PBEsol+DMFT run on MnRuAs4 [P2/m] finished: largest long-lived d-shell local moment in the paramagnetic state = 2.156 μB, largest instantaneous d-shell moment m_inst = 2.683 μB
PBEsol run on InScSeTe [Pm], 1 + 1 superlattice finished: electronic density of states near the Fermi level (within about 0.4 eV) = 0.470 states/eV per atom
r2SCAN run on Pt₂Si₄TiZr [C2/m], 2 + 2 superlattice finished: atomic volume = 15.9 Å³ per atom
LAK run on Mo₂S₂SeTe [P3m1] (remark: doubtful: it includes the strain energy of another functional's geometry) finished: enthalpy of formation = -0.65 eV/atom